Relaxed structures from a DFT study of these cases:
- an N vacancy with added H near the interface of Si3N4 on Si(001)
- an N vacancy near the interface of Si3N4 on Si(001)

They can include metastable forms and reference structures, such as a clean host or a free molecule. Learned potentials proposed many of the starting structures, and made any amorphous part.

A periodic cell (H19N71Si163), relaxed in HSE06:
253
Lattice="11.5491 0 0 0 11.5491 0 0.5542 0.4135 28.1478" pbc="T T T"
N 6.879 3.539 0.039
Si 6.56 8.942 0.018
N 11.424 5.021 0.143
N 6.531 10.629 0.085
H 0.138 5.98 0.328
N 4.147 0.217 0.543
N 4.059 3.899 0.468
Si 9.694 0.465 0.771
Si 9.724 8.495 0.946
Si 9.927 4.572 0.998
Si 2.5 3.446 1.15
Si 5.657 3.792 1.222
Si 2.542 11.52 1.214
Si 2.825 7.72 1.341
Si 5.634 11.407 1.381
Si 5.219 7.831 1.547
Si 9.957 2.368 2.209
Si 2.143 5.655 2.348
Si 9.781 6.414 2.376
Si 5.893 5.808 2.51
Si 9.641 10.22 2.472
Si 5.993 1.901 2.571
Si 2.172 9.643 2.569
Si 2.269 1.792 2.705
Si 5.72 9.683 2.916
Si 8.035 2.156 3.723
Si 0.196 6.057 3.7
Si 0.197 2.144 3.78
Si 7.882 6.058 3.771
Si 0.107 9.886 3.762
Si 3.977 5.774 3.892
Si 7.83 9.855 3.941
Si 4.149 1.926 4.055
Si 3.846 9.742 4.214
Si 0.183 4.107 5.105
Si 7.932 4.08 5.111
Si 0.175 7.929 5.14
Si 0.167 0.224 5.193
Si 7.898 0.269 5.226
Si 7.856 7.895 5.238
Si 4.051 3.926 5.301
Si 3.954 7.707 5.315
Si 4.01 0.122 5.498
Si 9.83 4.059 6.514
Si 9.814 7.862 6.549
Si 9.813 0.178 6.602
Si 2.065 4.032 6.561
Si 6.025 4.034 6.559
Si 5.934 7.845 6.599
Si 2.027 7.851 6.614
Si 2.015 0.204 6.69
Si 6.018 0.187 6.687
Si 9.814 2.151 7.916
Si 9.814 5.951 7.933
Si 2.042 2.156 7.988
Si 5.983 2.15 7.98
Si 2.057 5.934 7.96
Si 5.971 5.936 7.958
Si 2.068 9.77 7.979
Si 5.974 9.758 7.979
Si 9.808 9.768 7.953
Si 4.013 2.158 9.296
Si 7.914 2.153 9.319
Si 11.712 5.934 9.338
Si 4.013 5.959 9.288
Si 7.891 5.953 9.313
Si 7.887 9.741 9.344
Si 4.021 9.777 9.311
Si 11.687 2.152 9.35
Si 11.716 9.746 9.357
Si 4.019 0.19 10.598
Si 7.894 0.187 10.605
Si 11.713 0.178 10.629
Si 4.006 4.073 10.685
Si 7.886 4.07 10.716
Si 11.716 4.062 10.745
Si 4.018 7.848 10.704
Si 7.875 7.822 10.745
Si 11.726 7.817 10.751
Si 5.953 0.225 11.926
Si 2.103 0.21 11.957
Si 5.924 4.087 12.049
Si 9.797 11.677 11.974
Si 2.113 4.081 12.095
Si 9.798 4.074 12.099
Si 2.12 7.831 12.125
Si 5.922 7.831 12.109
Si 9.797 7.787 12.118
Si 5.888 2.127 13.318
Si 9.798 2.062 13.28
Si 2.079 9.861 13.327
Si 5.988 9.875 13.286
Si 2.139 2.107 13.355
Si 9.801 9.765 13.363
Si 2.14 5.928 13.603
Si 5.889 5.914 13.569
Si 9.803 5.919 13.603
Si 7.849 2.012 14.554
Si 11.721 2.039 14.602
Si 4.051 10.022 14.571
Si 7.873 9.742 14.695
Si 11.72 9.797 14.715
Si 4.023 2.194 14.784
Si 7.816 5.84 14.94
Si 11.764 5.933 14.993
Si 4.026 5.914 15.113
Si 4.141 8.21 15.96
Si 7.865 11.714 15.96
Si 11.657 11.744 16.029
Si 4.028 0.284 16.121
Si 7.832 3.73 16.106
Si 11.684 3.803 16.113
Si 7.802 7.867 16.163
Si 0.32 7.998 16.239
Si 3.971 3.795 16.572
H 9.653 9.833 17.116
Si 9.712 0.686 17.31
Si 9.762 3.145 17.304
Si 9.784 8.344 17.302
Si 2.014 0.271 17.4
Si 2.394 8.698 17.389
Si 6.027 11.671 17.405
Si 5.919 8.496 17.464
Si 6.125 3.172 17.669
Si 1.78 3.331 17.738
N 6.076 10.095 18.183
N 2.171 10.275 18.242
N 6.253 1.516 18.479
N 1.635 1.671 18.494
N 2.786 7.445 18.546
N 5.652 7.31 18.708
H 6.362 6.587 18.761
N 9.739 3.955 18.907
N 1.273 4.545 18.94
H 11.602 7.317 18.888
H 6.801 10.066 18.906
N 6.546 4.259 18.994
N 3.957 5.051 19.433
Si 4.18 6.784 19.395
N 11.233 9.925 19.447
Si 10.017 11.175 19.433
Si 1.374 7.426 19.54
Si 9.925 8.734 19.609
Si 8.144 4.033 19.702
Si 11.282 4.237 19.759
Si 1.355 10.215 19.795
Si 0.866 1.401 20.097
N 8.851 10.083 20.132
Si 5.237 4.16 20.239
N 10.773 0.844 20.311
Si 6.348 1.625 20.251
Si 2.4 4.958 20.254
H 10.163 1.595 20.613
N 1.73 8.8 20.555
N 4.925 2.53 20.736
N 7.699 2.628 20.678
N 0.505 2.956 20.704
N 1.703 6.404 20.809
N 1.791 11.607 20.809
H 4.093 9.774 20.884
N 9.372 7.757 20.959
H 6.26 8.513 21.029
N 8.336 5.051 21.099
N 10.903 5.079 21.245
N 4.176 7.142 21.162
N 6.042 0.417 21.467
Si 2.621 7.747 21.532
H 6.514 5.598 21.553
Si 8.447 9.194 21.578
N 5.718 4.984 21.678
Si 9.567 6.15 21.666
N 6.741 9.097 21.707
N 3.032 4.513 21.814
N 4.103 10.068 21.856
Si 8.223 3.595 22.023
Si 4.732 1.456 22.128
Si 11.17 3.531 22.05
H 2.646 2.073 22.246
Si 4.286 5.718 22.217
Si 5.788 10.42 22.241
Si 2.962 11.368 22.168
N 9.722 2.777 22.365
H 11.62 8.741 22.485
Si 2.344 3.368 22.849
H 11.041 11.605 22.764
N 11.335 7.956 23.056
N 2.441 8.058 23.126
N 9.024 9.544 23.213
N 0.696 3.262 23.29
N 9.28 6.424 23.404
N 7.964 3.81 23.736
N 8.21 0.931 23.843
N 5.305 1.897 23.764
Si 9.842 8.081 23.822
N 2.218 10.866 23.765
N 10.929 11.552 23.775
Si 9.075 2.411 23.908
N 4.234 5.952 23.93
Si 1.129 7.438 23.948
N 6.092 10.732 23.957
N 1.376 5.807 24.175
Si 9.259 11.085 24.157
H 4.439 7.871 24.283
Si 2.714 9.249 24.308
Si 6.553 0.817 24.39
N 3.05 3.55 24.369
Si 8.394 5.336 24.483
H 0.62 5.29 24.612
N 4.319 8.776 24.727
Si 0.862 11.556 24.71
Si 2.854 5.226 24.794
Si 11.937 2.771 24.87
N 7.044 6.296 24.891
Si 4.427 2.759 25.018
Si 5.508 5.61 25.02
N 10.237 2.518 25.09
N 1.428 8.471 25.313
Si 5.58 9.735 25.279
N 1.305 1.513 25.487
N 10.115 8.404 25.543
N 5.224 4.094 25.752
N 8.82 10.832 25.832
N 11.913 4.072 25.974
N 9.113 4.914 26.017
N 6.56 0.979 26.134
N 11.923 10.745 26.094
Si 11.676 9.073 26.229
N 3.91 1.722 26.296
Si 10.266 3.722 26.279
N 6.99 8.825 26.281
Si 8.832 9.225 26.342
N 2.828 5.317 26.525
Si 6.773 7.058 26.45
N 4.75 10.568 26.485
N 5.215 6.459 26.58
Si 2.303 1.724 26.924
H 4.025 10.029 26.936
Si 5.028 0.62 26.968
Si 7.986 11.928 26.996
Si 4.46 5.005 27.071
Si 1.417 4.565 27.196
H 10.152 3.241 27.654
Si 8.592 5.101 27.692
N 7.791 6.595 27.708
Si 11.987 11.105 27.778
N 9 1.314 27.89
N 2.072 3.171 27.951
N 11.592 9.296 27.989
N 2.023 11.895 27.979
H 7.769 2.985 28.118
H 8.396 7.33 28.062
H 2.992 8.313 28.061
N 8.846 9.008 28.051

A periodic cell (H19N71Si163, charge -1, net moment 1 μB), relaxed in HSE06:
253
Lattice="11.5491 0 0 0 11.5491 0 0.5542 0.4135 28.1478" pbc="T T T"
Si 6.568 8.938 0.011
N 6.901 3.54 0.053
N 6.553 10.623 0.109
N 11.449 5.037 0.169
H 0.131 6.011 0.313
N 4.069 3.928 0.474
N 4.159 0.213 0.559
Si 9.711 0.467 0.779
Si 9.731 8.5 0.946
Si 9.938 4.586 0.992
Si 2.513 3.458 1.148
Si 5.667 3.801 1.218
Si 2.55 11.527 1.216
Si 2.835 7.721 1.347
Si 5.646 11.402 1.39
Si 5.229 7.834 1.548
Si 9.969 2.379 2.205
Si 2.149 5.656 2.351
Si 9.788 6.42 2.38
Si 5.902 5.811 2.513
Si 9.649 10.222 2.478
Si 6 1.906 2.569
Si 2.178 9.647 2.57
Si 2.282 1.803 2.705
Si 5.727 9.68 2.924
Si 8.044 2.161 3.719
Si 0.203 6.06 3.702
Si 0.207 2.151 3.778
Si 7.89 6.063 3.774
Si 0.114 9.885 3.765
Si 3.984 5.778 3.893
Si 7.839 9.856 3.945
Si 4.159 1.93 4.056
Si 3.852 9.744 4.216
Si 0.191 4.11 5.107
Si 7.939 4.083 5.112
Si 0.183 7.93 5.143
Si 0.175 0.228 5.191
Si 7.905 0.274 5.224
Si 7.863 7.897 5.242
Si 4.059 3.929 5.302
Si 3.961 7.709 5.317
Si 4.017 0.126 5.498
Si 9.836 4.061 6.515
Si 9.82 0.182 6.601
Si 2.072 4.034 6.562
Si 6.032 4.036 6.56
Si 5.94 7.848 6.601
Si 2.034 7.853 6.617
Si 9.821 7.864 6.553
Si 2.021 0.207 6.689
Si 6.025 0.189 6.687
Si 9.82 2.154 7.917
Si 9.82 5.953 7.935
Si 2.047 2.158 7.989
Si 5.988 2.152 7.981
Si 2.063 5.935 7.961
Si 5.976 5.938 7.959
Si 2.075 9.773 7.979
Si 5.98 9.761 7.98
Si 9.815 9.771 7.954
Si 4.018 2.159 9.297
Si 7.919 2.154 9.319
Si 11.718 5.935 9.339
Si 4.018 5.96 9.289
Si 7.895 5.954 9.314
Si 7.893 9.743 9.344
Si 4.026 9.779 9.312
Si 11.693 2.154 9.351
Si 11.723 9.748 9.357
Si 4.023 0.191 10.6
Si 7.897 0.188 10.606
Si 11.719 0.179 10.63
Si 4.009 4.074 10.686
Si 7.889 4.071 10.716
Si 11.721 4.063 10.745
Si 4.022 7.849 10.705
Si 7.878 7.823 10.745
Si 11.732 7.819 10.751
Si 5.957 0.225 11.927
Si 2.107 0.21 11.96
Si 5.927 4.088 12.049
Si 9.802 11.676 11.973
Si 2.118 4.082 12.098
Si 9.802 4.075 12.096
Si 2.125 7.832 12.127
Si 5.925 7.831 12.11
Si 9.801 7.786 12.115
Si 5.889 2.127 13.319
Si 9.806 2.063 13.274
Si 2.081 9.861 13.33
Si 5.988 9.875 13.287
Si 2.146 2.107 13.357
Si 9.803 9.763 13.361
Si 2.144 5.929 13.606
Si 5.89 5.913 13.57
Si 9.805 5.919 13.6
Si 7.856 2.013 14.544
Si 11.726 2.04 14.6
Si 4.052 10.023 14.576
Si 7.874 9.738 14.693
Si 11.718 9.792 14.715
Si 4.028 2.197 14.79
Si 7.818 5.84 14.937
Si 11.764 5.932 14.991
Si 4.03 5.912 15.119
Si 7.868 11.715 15.948
Si 4.136 8.21 15.963
Si 11.655 11.742 16.023
Si 4.029 0.286 16.126
Si 7.842 3.728 16.096
Si 11.694 3.803 16.111
Si 7.797 7.865 16.163
Si 11.86 7.992 16.241
Si 3.981 3.796 16.584
H 9.646 9.825 17.104
Si 9.71 0.685 17.303
Si 9.772 3.146 17.301
Si 9.775 8.338 17.31
Si 2.007 0.266 17.399
Si 2.383 8.689 17.387
Si 6.039 11.683 17.403
Si 5.914 8.503 17.467
Si 6.147 3.173 17.666
Si 1.784 3.328 17.744
N 6.081 10.104 18.172
N 2.153 10.262 18.222
N 6.283 1.522 18.467
N 1.621 1.669 18.479
N 2.775 7.443 18.543
N 5.641 7.329 18.714
H 6.355 6.609 18.777
N 9.753 3.96 18.895
N 1.282 4.538 18.944
H 11.601 7.288 18.895
H 6.781 10.072 18.919
N 6.58 4.296 18.956
N 3.959 5.071 19.419
Si 4.169 6.798 19.405
N 11.215 9.917 19.438
Si 10.003 11.173 19.428
Si 1.37 7.405 19.552
Si 9.903 8.739 19.617
Si 8.157 4.045 19.692
Si 11.291 4.232 19.764
Si 1.342 10.205 19.786
Si 0.849 1.387 20.092
N 8.833 10.09 20.127
Si 5.262 4.196 20.195
N 10.747 0.854 20.29
Si 6.338 1.647 20.261
Si 2.411 4.936 20.269
N 1.713 8.787 20.548
H 10.138 1.602 20.604
N 4.944 2.586 20.647
N 7.715 2.64 20.661
N 0.506 2.945 20.702
N 1.721 6.391 20.822
N 1.764 11.592 20.767
H 4.046 9.911 20.895
N 9.349 7.771 20.968
N 8.348 5.059 21.088
H 6.212 8.57 21.064
N 10.911 5.085 21.241
N 4.173 7.131 21.175
N 5.992 0.5 21.497
Si 2.626 7.76 21.542
H 6.493 5.646 21.556
Si 8.415 9.219 21.588
N 5.725 4.995 21.656
Si 9.568 6.158 21.663
N 6.706 9.176 21.713
N 3.021 4.434 21.81
N 4.053 10.147 21.884
Si 8.24 3.599 22.01
Si 11.198 3.537 22.059
Si 4.646 1.64 22.159
Si 4.266 5.669 22.213
Si 5.739 10.508 22.249
Si 2.905 11.483 22.21
N 9.743 2.78 22.356
H 2.058 1.665 22.531
H 11.633 8.722 22.471
Si 2.452 3.142 22.824
H 11.054 11.599 22.781
N 11.343 7.953 23.06
N 2.433 8.095 23.126
N 9.023 9.554 23.217
N 0.735 3.376 23.303
N 9.276 6.437 23.398
N 7.983 3.822 23.722
N 5.367 1.946 23.809
H 0.764 5.138 23.789
Si 9.848 8.089 23.818
N 2.208 10.872 23.812
N 10.932 11.557 23.791
N 8.227 0.943 23.86
Si 9.095 2.422 23.901
N 4.23 5.917 23.921
Si 1.137 7.445 23.963
N 6.088 10.767 23.975
N 1.381 5.826 24.193
Si 9.266 11.096 24.167
H 4.451 7.897 24.258
Si 2.717 9.268 24.311
Si 6.569 0.843 24.406
N 3.047 3.506 24.39
Si 8.396 5.345 24.474
N 4.326 8.787 24.727
Si 0.867 11.575 24.727
Si 2.833 5.183 24.776
Si 11.964 2.82 24.864
N 7.041 6.301 24.887
Si 4.454 2.767 25.043
Si 5.501 5.618 25.017
N 10.259 2.543 25.075
N 1.445 8.46 25.334
Si 5.582 9.754 25.274
N 1.296 1.533 25.502
N 10.124 8.411 25.542
N 5.232 4.112 25.777
N 8.833 10.838 25.846
N 11.918 4.073 26.01
N 9.114 4.928 26.009
N 11.926 10.748 26.107
N 6.576 0.977 26.163
Si 11.688 9.073 26.231
N 3.924 1.726 26.319
Si 10.275 3.74 26.267
N 7.003 8.831 26.286
Si 8.844 9.228 26.341
Si 6.776 7.063 26.442
N 2.832 5.33 26.515
N 4.768 10.562 26.511
N 5.211 6.486 26.576
Si 2.308 1.742 26.924
H 4.028 10.028 26.941
Si 5.038 0.62 26.979
Si 7.997 11.926 27.012
Si 4.459 5.032 27.07
Si 1.425 4.587 27.195
H 10.094 3.253 27.636
Si 8.602 5.105 27.68
N 7.786 6.593 27.709
Si 11.998 11.107 27.784
N 9.009 1.31 27.912
N 2.087 3.191 27.961
N 11.604 9.295 27.999
N 2.028 11.91 27.988
H 7.789 2.985 28.131
H 8.397 7.327 28.055
H 3.001 8.31 28.067
N 8.856 9.001 28.053

A periodic cell (H19N71Si163, charge -2), relaxed in HSE06:
253
Lattice="11.5491 0 0 0 11.5491 0 0.5542 0.4135 28.1478" pbc="T T T"
N 6.871 3.548 0.026
Si 6.56 8.948 0.026
N 11.413 5.03 0.126
N 6.524 10.635 0.075
H 0.171 5.96 0.376
N 4.145 0.219 0.534
N 4.059 3.9 0.461
Si 9.69 0.471 0.777
Si 9.924 4.58 1.002
Si 9.725 8.499 0.951
Si 2.498 3.455 1.153
Si 5.655 3.797 1.223
Si 2.539 11.525 1.214
Si 2.83 7.727 1.337
Si 5.63 11.412 1.382
Si 5.218 7.831 1.544
Si 9.958 2.378 2.211
Si 2.147 5.664 2.35
Si 9.784 6.424 2.375
Si 5.897 5.81 2.512
Si 9.644 10.23 2.469
Si 5.99 1.908 2.569
Si 2.169 9.646 2.565
Si 2.264 1.797 2.7
Si 5.721 9.684 2.91
Si 8.033 2.164 3.717
Si 0.199 6.061 3.702
Si 0.195 2.149 3.78
Si 7.886 6.062 3.769
Si 0.108 9.89 3.761
Si 3.979 5.781 3.892
Si 7.832 9.859 3.932
Si 4.144 1.935 4.047
Si 3.847 9.741 4.207
Si 0.19 4.111 5.107
Si 7.938 4.084 5.113
Si 0.182 7.933 5.146
Si 0.168 0.228 5.195
Si 7.901 0.275 5.22
Si 7.859 7.901 5.238
Si 4.051 3.931 5.304
Si 3.953 7.71 5.323
Si 4.01 0.126 5.487
Si 9.838 4.06 6.516
Si 9.813 0.182 6.599
Si 2.069 4.031 6.57
Si 6.028 4.042 6.561
Si 2.027 7.849 6.626
Si 5.936 7.85 6.601
Si 9.818 7.865 6.55
Si 2.018 0.201 6.688
Si 6.017 0.193 6.679
Si 9.824 2.152 7.911
Si 9.818 5.954 7.93
Si 9.806 9.775 7.944
Si 2.056 2.152 7.987
Si 5.986 2.154 7.976
Si 2.063 5.932 7.968
Si 5.974 5.94 7.959
Si 2.07 9.773 7.981
Si 5.972 9.767 7.973
Si 11.698 2.15 9.348
Si 4.024 2.155 9.301
Si 7.923 2.159 9.312
Si 11.713 5.938 9.339
Si 4.019 5.957 9.296
Si 7.895 5.957 9.312
Si 7.885 9.746 9.338
Si 4.021 9.776 9.314
Si 11.711 9.752 9.353
Si 4.028 0.188 10.607
Si 7.897 0.191 10.602
Si 11.72 0.179 10.636
Si 4.017 4.069 10.694
Si 7.891 4.071 10.717
Si 11.724 4.061 10.743
Si 4.019 7.849 10.711
Si 7.871 7.828 10.746
Si 11.725 7.827 10.749
Si 5.964 0.225 11.927
Si 2.11 0.211 11.964
Si 9.798 11.683 11.973
Si 2.119 4.084 12.095
Si 5.937 4.087 12.052
Si 9.805 4.075 12.094
Si 2.115 7.836 12.121
Si 5.923 7.829 12.111
Si 9.796 7.792 12.112
Si 5.892 2.126 13.32
Si 9.8 2.067 13.281
Si 2.09 9.86 13.331
Si 5.998 9.872 13.284
Si 2.143 2.112 13.359
Si 9.806 9.769 13.36
Si 2.139 5.938 13.598
Si 5.89 5.912 13.57
Si 9.807 5.924 13.595
Si 7.853 2.014 14.562
Si 11.722 2.045 14.607
Si 4.065 10.024 14.575
Si 7.881 9.742 14.697
Si 11.729 9.804 14.717
Si 4.027 2.197 14.789
Si 7.82 5.841 14.94
Si 11.763 5.942 14.996
Si 4.023 5.919 15.116
Si 4.149 8.21 15.963
Si 7.869 11.713 15.965
Si 11.663 11.748 16.032
Si 4.029 0.288 16.124
Si 7.831 3.738 16.11
Si 11.686 3.811 16.116
Si 7.806 7.869 16.164
Si 0.327 8.004 16.242
Si 3.972 3.799 16.569
H 9.641 9.842 17.16
Si 9.715 0.693 17.311
Si 9.765 3.145 17.3
Si 9.786 8.349 17.301
Si 2.02 0.276 17.4
Si 2.4 8.712 17.385
Si 6.029 11.67 17.404
Si 5.926 8.499 17.466
Si 6.121 3.175 17.659
Si 1.784 3.335 17.731
N 6.075 10.098 18.196
N 2.178 10.284 18.257
N 6.256 1.516 18.484
N 1.638 1.675 18.504
N 2.796 7.462 18.556
N 5.666 7.32 18.728
H 6.363 6.582 18.756
N 9.739 3.957 18.912
N 1.274 4.549 18.945
H 11.607 7.325 18.892
H 6.817 10.069 18.901
N 6.545 4.26 18.997
N 3.96 5.063 19.44
Si 4.187 6.795 19.397
Si 10.021 11.179 19.425
Si 1.38 7.438 19.539
N 11.237 9.927 19.461
Si 9.93 8.735 19.604
Si 8.143 4.035 19.698
Si 11.282 4.241 19.756
Si 1.358 10.221 19.799
Si 0.866 1.406 20.095
N 8.853 10.085 20.13
Si 6.348 1.629 20.243
Si 5.239 4.165 20.235
Si 2.399 4.968 20.249
N 10.774 0.842 20.319
H 10.163 1.603 20.59
N 1.73 8.808 20.566
N 4.925 2.536 20.737
N 7.697 2.631 20.681
N 0.5 2.959 20.705
N 1.704 6.412 20.809
N 1.79 11.613 20.819
H 4.089 9.779 20.885
N 9.374 7.761 20.963
H 6.269 8.532 21.008
N 8.333 5.056 21.099
N 10.903 5.084 21.246
N 4.177 7.147 21.17
N 6.042 0.423 21.465
Si 2.621 7.75 21.535
H 6.51 5.603 21.554
Si 8.451 9.199 21.573
N 5.717 4.984 21.681
Si 9.565 6.154 21.664
N 6.742 9.102 21.704
N 3.026 4.518 21.813
N 4.104 10.075 21.856
Si 11.167 3.537 22.048
Si 8.219 3.6 22.021
Si 4.734 1.462 22.125
H 2.637 2.076 22.243
Si 4.283 5.72 22.215
Si 5.79 10.426 22.236
Si 2.962 11.375 22.169
N 9.72 2.786 22.366
H 11.62 8.734 22.472
Si 2.339 3.372 22.845
H 11.039 11.615 22.76
N 11.336 7.961 23.059
N 2.441 8.062 23.129
N 9.023 9.549 23.21
N 0.692 3.269 23.29
N 9.28 6.428 23.404
N 7.96 3.814 23.735
N 8.209 0.936 23.838
N 5.306 1.901 23.761
Si 9.841 8.087 23.82
N 2.219 10.87 23.766
N 10.928 11.557 23.771
Si 9.073 2.417 23.907
N 4.232 5.955 23.927
Si 1.129 7.444 23.952
N 6.093 10.737 23.953
N 1.374 5.812 24.176
Si 9.258 11.089 24.155
H 4.441 7.876 24.273
Si 2.716 9.254 24.309
Si 6.553 0.821 24.388
N 3.049 3.553 24.363
Si 8.393 5.34 24.482
H 0.619 5.296 24.617
N 4.323 8.779 24.722
Si 0.861 11.561 24.71
Si 2.852 5.229 24.791
Si 11.934 2.776 24.869
N 7.04 6.3 24.884
Si 4.426 2.762 25.015
Si 5.506 5.613 25.017
N 10.235 2.522 25.088
N 1.428 8.478 25.315
Si 5.585 9.737 25.275
N 1.306 1.519 25.48
N 10.114 8.41 25.539
N 5.221 4.098 25.746
N 8.816 10.835 25.825
N 11.91 4.075 25.972
N 9.112 4.917 26.012
N 6.559 0.985 26.128
N 11.918 10.752 26.091
Si 11.674 9.08 26.231
N 3.91 1.723 26.287
Si 10.263 3.725 26.28
N 6.989 8.829 26.267
Si 8.828 9.229 26.34
Si 6.771 7.065 26.444
N 2.827 5.323 26.52
N 4.745 10.574 26.472
N 5.214 6.462 26.574
Si 2.303 1.728 26.922
H 4.039 10.028 26.943
Si 5.027 0.622 26.966
Si 7.985 11.932 26.995
Si 4.459 5.008 27.07
Si 1.416 4.569 27.195
H 10.147 3.241 27.652
Si 8.593 5.107 27.693
N 7.797 6.603 27.692
Si 11.983 11.113 27.781
N 9.004 1.318 27.878
N 2.075 3.175 27.94
N 8.844 9.016 28.045
N 11.589 9.301 27.984
N 2.024 11.899 27.97
H 7.762 2.995 28.109
H 8.392 7.338 28.061
H 2.997 8.32 28.055
